Computed values

bare Mo(110) versus amorphous SiO2 with 4.1 Si-CH3 per nm², initial uptake of bis(ethylbenzene)molybdenum with no inhibitor, gas-phase precursor at a pressure of 10 Pa / transition-state theory on r2SCAN+rVV10 (no better than guessing on published processes) (remark: this method missed its lab check on sticking probabilities; first steps on ideal surfaces, not a film's selectivity; one patch of a glass that a learned potential made; the slab may have a lower form; this approach missed its lab check on selectivity; uptake on Mo(110) may be too high; uptake on methylated SiO2 is rough) / log10 of the uptake rate on Mo(110) over that on methylated SiO2 (150 °C) 26.2 / log10 of the uptake rate on Mo(110) over that on methylated SiO2 (250 °C) 21.0 / log10 of the uptake rate on Mo(110) over that on methylated SiO2 (350 °C) 17.5